Crystal	System	Functional	Remark	Result
pristine W(110)	reaction Hf(MeCp)2Me(OMe) → C14H19HfO* + H* (by C-H scission; Hf(MeCp)2Me(OMe) = methoxo(methyl)bis(methylcyclopentadienyl)hafnium) at a full inhibitor layer of pyridine (bound by pyridine → C5H4N* + ½ H2; 4.7 per nm²), in-plane cell area 1.48 nm², pressure of the gas 10 Pa	transition-state theory on rev-vdW-DF2//r2SCAN+rVV10	not checked against measurements; a product has no bond to the surface, and might desorb; the inhibitors move aside, over an unknown barrier; with estimated vibrations	log10 of the net rate per site in s⁻¹, ignoring competing reactions (150 °C) -27.5; log10 of the net rate per site in s⁻¹, ignoring competing reactions (250 °C) -23.1; log10 of the net rate per site in s⁻¹, ignoring competing reactions (350 °C) -20.1
amorphous Al2O3 surface with an OH density of 7.2 nm⁻²	reaction [C5H7O2]* + Mo(C6H6)2 → [C5H7O2]Mo(C6H6)* + C6H6 at a full inhibitor layer of acetylacetone (enol) (bound by Hacac + OH* → C5H7O2* + H2O; 3.6 per nm²), less one molecule per cell,, in-plane cell area 1.11 nm², pressure of the gas 10 Pa	transition-state theory on rev-vdW-DF2//r2SCAN+rVV10	not checked against measurements; a lower path may exist; a structure isn't fully relaxed; an unconfirmed saddle; one patch of a glass that a learned potential made; the slab has a lower form; with estimated vibrations	log10 of the net rate per site in s⁻¹, ignoring competing reactions (150 °C) -21.6; log10 of the net rate per site in s⁻¹, ignoring competing reactions (250 °C) -17.3; log10 of the net rate per site in s⁻¹, ignoring competing reactions (350 °C) -14.4
amorphous Si3N4 with surface densities of 4.3 NH2 and 4.3 NH per nm²	reaction N-H* + SiPh(OMe)3 → N-SiPh(OMe)2* + MeOH (SiPh(OMe)3 = trimethoxy(phenyl)silane), in-plane cell area 1.16 nm², pressure of the gas 10 Pa	transition-state theory on r2SCAN+rVV10	this method missed its lab check on sticking probabilities; its edge-sharing tetrahedra may be unusually reactive; one patch of a glass that a learned potential made; the adsorbed and transition states count from slightly different forms of the surface; the slab has a lower form	log10 of the net rate per site in s⁻¹, ignoring competing reactions (150 °C) -7.1; log10 of the net rate per site in s⁻¹, ignoring competing reactions (250 °C) -6.5; log10 of the net rate per site in s⁻¹, ignoring competing reactions (350 °C) -6.0; log10 of the net rate per site in s⁻¹, ignoring competing reactions (450 °C) -5.7
amorphous SiO2 surface with an OH density of 4.1 nm⁻²	reaction [C2H3O2]* + MoO2Br2 → Br* + [C2H3O2]MoO2Br at a full inhibitor layer of acetic acid (bound by AcOH + OH* → C2H3O2* + H2O; 3.4 per nm²), less one molecule per cell,, in-plane cell area 1.45 nm², pressure of the gas 10 Pa	transition-state theory on optB88-vdW//r2SCAN+rVV10	not checked against measurements; one patch of a glass that a learned potential made; the slab has a lower form; with estimated vibrations	log10 of the net rate per site in s⁻¹, ignoring competing reactions (250 °C) -9.7; log10 of the net rate per site in s⁻¹, ignoring competing reactions (400 °C) -7.7; log10 of the net rate per site in s⁻¹, ignoring competing reactions (550 °C) -6.4